Calculated properties

Calculations on Sn2MnTe2F2 in P-4m2 with HSEsol yield a theoretical band gap of 0.90 eV.